Computed values

Calculations on GaInPSb (Pmm2, orthorhombic) (-2.4% (001) biaxial strain) with LDA yield a strain energy per atom of 9.651 meV per atom and a mean in-plane stress σ_∥ (positive = tensile) of -2.410 GPa. Calculations on NbSrO₂Se (P4/mmm, tetragonal) with LDA yield a DOS within ~0.2 eV of E_F of 0.302 states/eV per atom, a Hill shear modulus of 59.63 GPa, an E_VRH of 155.9 GPa, a C11 of 334.2 GPa, a C12 of 129.5 GPa and a C13 of 30.97 GPa. Calculations on TiTeO₄ (Cmmm, orthorhombic) with SevenNet-l3i5 (machine-learned potential) yield a formation energy from the elements of -1.88 eV atom⁻¹. With PW91, we obtain for InCa (Pm3̄m, cubic) (-2% axial strain in the [111] direction) a DOS within ~0.2 eV of E_F of 0.486 states/eV per atom, an average v_F of 8.915 10⁵ m/s, a strain energy per atom of 2.916 meV per atom and a uniaxial stress (+ tensile, − compressive) of -1.654 GPa. With PBEsol, we obtain for Pb₃F₅I (Cmc2₁, orthorhombic) (pressurized to 4.5 GPa) a volume per atom of 18.1 A^3/atom. With PBE, we obtain for CoAsP (P21) (-3.6% biaxial strain in the (001) plane) (remark: doubtful) a lattice strain perpendicular to the (001) planes of 2.244 %. With LDA, we obtain for TiZrSr₂O₆ (P4/mmm, tetragonal) a unit-cell edge length a of 5.618 Å, a lattice parameter c of 4.008 Å, a ρ of 5.386 g/cm3 and a mean nearest-neighbour distance of 2.124 Å. With HSE06@PBE, we obtain for CdZnSeTe (R3m) a calculated lowest direct band-gap energy E_dir of 1.389 eV.